crystal & space group & functional & result \\
\hline
monoclinic GaCu$_{3}$O$_{6}$ & C2/m & PET-MAD, harmonic, on a structure that the potential relaxed and DFT didn't & lowest zone-center optical phonon frequency (MLIP, imaginary shown as negative) 86 cm-1; highest Γ-point phonon frequency without LO-TO splitting (machine-learning potential) 760 cm-1; lowest cell-doubling zone-boundary phonon frequency (MLIP, imaginary modes shown as negative) 35 cm-1; MLIP minimum phonon frequency ω$_{min}$ (negative if imaginary, otherwise 0) 0 cm-1; phonon ω$_{max}$ (MLIP) 797 cm-1; mean phonon frequency ⟨ω⟩ (MLIP) 379 cm-1 \\
cubic NiNb$_{3}$ & Pm$\bar{3}$n & isotropic Eliashberg theory in r²SCAN & r2SCAN superconducting transition temperature from isotropic Eliashberg theory 9.5 K \\